Relaxed structures from a DFT study of the aqueous cleavage of the Sn-O bond of Sn(OH)3-OSn(OH)3 (a cluster model of SnO2) by H3PO4; 4 further explicit waters

They can include metastable forms and fragments. Learned potentials proposed many of the starting structures.

The reactants' complex (17 H, 15 O, 1 P and 2 Sn atoms, singlet), relaxed in B3LYP-D4 in a continuum of water:
35
pbc="F F F"
O 1.555 -1.035 -0.882
Sn 1.516 1.095 -0.583
O 3.356 1.302 -1.345
O 1.116 3.064 -0.393
O -0.368 0.705 0.269
Sn -2.17 -0.259 -0.381
O -3.753 -1.307 -1.089
O -2.847 1.599 -0.733
O -2.244 -0.931 1.518
O 1.629 -3.079 3.645
P 1.05 -2.163 2.464
O -0.469 -2.606 2.4
O 1.768 -2.491 1.179
O 1.166 -0.736 2.941
O 2.265 0.893 1.408
O 0.5 1.072 -2.524
O -1.056 3.131 -2.153
O -0.945 -1.071 -1.771
H 0.67 -1.306 -1.254
H 3.715 0.448 -1.635
H 1.886 3.605 -0.628
H -4.512 -1.249 -0.486
H -3.747 1.574 -1.099
H -3.095 -1.365 1.696
H 1.72 -4.02 3.417
H 1.668 -1.6 -0.022
H -1.756 2.649 -1.646
H -0.525 1.254 1.054
H 3.227 0.763 1.46
H -0.133 1.868 -2.544
H -0.087 0.275 -2.578
H -0.398 3.394 -1.471
H -1.123 -1.929 2.022
H 1.808 0.199 2.055
H -1.389 -1.743 -2.313

The products' complex (17 H, 15 O, 1 P and 2 Sn atoms, singlet), relaxed in B3LYP-D4 in a continuum of water:
35
pbc="F F F"
O 1.992 1.338 3.555
Sn 0.941 0 2.488
O 1.947 -1.553 3.776
O 0.373 -1.603 1.378
O 0.199 1.458 1.111
Sn -2.085 -0.142 -1.301
O -2.266 1.182 0.205
O -3.578 -1.296 -1.917
O -2.161 1.184 -2.84
O 2.099 -1.057 -0.967
P 1.137 -0.206 -1.77
O -0.283 -0.899 -1.775
O 1.007 1.227 -1.295
O 1.617 -0.249 -3.284
O -0.775 -0.109 3.529
O -0.265 0.867 -4.746
O 2.78 -0.065 1.284
O -1.93 -1.595 0.322
H 1.443 1.734 4.25
H 2.044 -2.428 3.36
H 0.939 -1.714 0.588
H 3.246 0.785 1.205
H -3.998 -0.908 -2.702
H -2.09 2.1 -2.525
H 0.94 0.166 -3.909
H -0.626 0.278 -5.426
H 2.611 -0.419 0.335
H 0.607 1.403 0.166
H -0.776 0.512 4.274
H -0.785 1.376 0.922
H 2.83 -1.306 4.104
H -1.008 -1.587 0.798
H -0.995 0.976 -4.077
H -2.521 2.06 -0.127
H -2.609 -1.509 1.012

An intermediate (17 H, 15 O, 1 P and 2 Sn atoms, singlet), relaxed in B3LYP-D4 in a continuum of water:
35
pbc="F F F"
O 1.906 -0.917 -0.887
Sn 1.799 1.235 -0.498
O 3.624 1.475 -1.273
O 1.615 3.182 -0.084
O -0.052 0.731 0.381
Sn -1.633 -0.617 -0.124
O -3.215 -1.831 -0.415
O -2.656 1.031 -0.738
O -2.202 -0.102 1.969
O 0.514 -3.616 2.538
P 0.397 -2.091 2.037
O -0.198 -1.223 3.123
O -0.549 -2.143 0.8
O 1.819 -1.742 1.618
O 2.561 0.707 1.477
O 0.711 1.295 -2.36
O -1.282 2.902 -2.052
O -0.55 -0.951 -1.852
H 1.056 -1.199 -1.337
H 4.016 0.621 -1.516
H 0.687 3.432 0.05
H -3.01 -2.735 -0.126
H -3.523 0.791 -1.1
H -3.058 -0.478 2.236
H -0.321 -3.979 2.879
H 1.916 -1.398 -0.002
H -1.75 3.145 -2.866
H -0.314 1.371 1.063
H 3.526 0.792 1.569
H -0.02 2.01 -2.313
H 0.186 0.441 -2.426
H -1.866 2.233 -1.592
H -1.488 -0.512 2.573
H 2.316 -0.263 1.693
H -0.961 -1.597 -2.446

An intermediate (17 H, 15 O, 1 P and 2 Sn atoms, singlet), relaxed in B3LYP-D4 in a continuum of water:
35
pbc="F F F"
O 4.311 0.647 -0.113
Sn 2.46 0.154 -0.736
O 1.94 0.62 1.361
O 2.605 -1.845 0.207
O 0.492 -0.518 -1.14
Sn -1.096 -1.073 0.115
O -2.042 -2.231 -1.21
O 0.196 -2.355 1.005
O -2.66 -1.551 1.525
O -0.469 2.723 0.028
P -1.469 1.683 0.642
O -2.069 0.762 -0.481
O -2.485 2.402 1.466
O -0.649 0.579 1.431
O 1.707 2.015 -1.139
O -0.84 0.885 -3.011
O 3.091 -0.503 -2.537
O -3.96 0.396 2.578
H 4.963 0.438 -0.801
H 0.948 0.666 1.52
H 1.698 -2.139 0.57
H -1.472 -2.408 -1.976
H 0.053 -2.45 1.96
H -3.305 -2.202 1.199
H 0.387 2.387 -0.44
H -3.191 -0.781 1.959
H -1.464 1.084 -2.282
H 0.122 -0.011 -1.917
H 2.361 2.708 -0.956
H -0.394 1.726 -3.195
H 2.308 0.011 2.024
H 2.903 -2.537 -0.408
H 2.361 -0.896 -3.041
H -3.856 0.408 3.542
H -3.488 1.206 2.25

The products' complex (17 H, 15 O, 1 P and 2 Sn atoms, singlet), relaxed in B3LYP-D4 in a continuum of water:
35
pbc="F F F"
O 1.554 -1.249 2.634
Sn 1.12 -2.273 0.899
O 0.393 -2.408 -1.018
O 0.216 -3.912 1.682
O -0.838 -1.314 1.299
Sn -1.105 1.393 -1.348
O -0.064 -0.258 -2.275
O -2.178 -0.134 -0.566
O -0.118 2.616 -2.591
O 0.198 0.925 2.636
P 0.47 2.078 1.58
O -0.769 3.028 1.762
O 1.773 2.749 1.816
O 0.364 1.445 0.155
O 2.957 -3.08 0.579
O -2.215 2.792 -0.335
O 2.113 -0.512 -0.107
O -2.572 1.336 -3.034
H 2.514 -1.209 2.774
H -0.382 -2.992 -1.053
H 0.799 -4.685 1.627
H 1.511 0.283 -0.094
H -2.98 0.197 -0.13
H 0.576 3.089 -2.103
H 0.881 0.158 2.679
H -1.425 3.015 0.97
H 2.917 -0.243 0.369
H -1.354 -0.929 0.513
H 3.053 -3.913 1.066
H -0.774 -0.562 1.924
H 0.103 -1.138 -1.738
H -2.229 1.6 -3.906
H -2.266 3.631 -0.823
H 0.779 -0.006 -2.688
H -3.021 0.482 -3.16

The products' complex (17 H, 15 O, 1 P and 2 Sn atoms, singlet), relaxed in B3LYP-D4 in a continuum of water:
35
pbc="F F F"
O 0.572 1.469 3.142
Sn 1.848 0.564 1.572
O 0.002 -3.073 0.211
O 1.443 2.241 0.513
O 2.829 -0.185 -0.069
Sn -0.713 -0.112 -1.839
O -0.362 -0.423 -3.795
O 0.605 1.614 -1.822
O -1.868 -1.739 -1.335
O -2.972 1.436 0.418
P -2.034 0.374 1.112
O -0.74 0.275 0.264
O -2.758 -1.032 1.02
O -1.819 0.739 2.542
O 1.156 -1.207 2.152
O -2.337 1.131 -2.05
O 3.361 1.004 2.802
O 1.036 -1.297 -1.483
H 0.807 1.168 4.037
H -0.845 -2.895 -0.253
H 0.814 2.827 0.966
H 0.95 1.899 -0.895
H 1.37 1.554 -2.418
H -2.423 -2.059 -2.063
H -0.4 1.212 2.993
H -2.586 -1.448 0.116
H 4.204 0.676 2.452
H 0.803 -2.075 -0.903
H 0.781 -1.745 1.426
H 3.283 0.515 -0.566
H 0.147 -4.03 0.162
H -2.843 1.428 -0.598
H -2.098 1.959 -2.498
H -1.014 0.056 -4.332
H 1.8 -0.82 -0.98

The reactants' complex (17 H, 15 O, 1 P and 2 Sn atoms, singlet), relaxed in B3LYP-D4 in a continuum of water:
35
pbc="F F F"
O 0.812 1.616 2.062
Sn 1.286 1.626 -0.071
O 2.702 2.955 0.433
O 1.801 1.121 -1.972
O -0.075 0.074 -0.171
Sn -1.985 -0.389 0.527
O -1.36 0.308 2.35
O -1.048 -2.344 1.096
O -2.204 -1.201 -1.322
O -0.267 -2.661 -2.352
P 1.24 -2.587 -1.84
O 1.943 -1.419 -2.664
O 1.918 -3.869 -2.171
O 1.209 -2.165 -0.362
O -0.285 2.863 -0.499
O 2.673 -0.055 0.547
O -2.481 1.605 -0.184
O -3.853 -0.881 1.077
H -0.084 1.146 2.259
H 3.291 3.135 -0.318
H 2.644 1.518 -2.244
H -2.073 0.728 2.858
H -0.857 -2.426 2.046
H -3.017 -1.727 -1.386
H -0.957 -2.06 -1.92
H 0.788 2.493 2.481
H -3.124 2.089 0.363
H 0.421 -0.786 -0.3
H -0.202 3.742 -0.096
H 2.313 -0.943 0.274
H 2.835 -0.105 1.505
H -1.645 2.204 -0.292
H 1.831 -0.465 -2.348
H -0.177 -2.475 0.62
H -4.015 -0.666 2.01
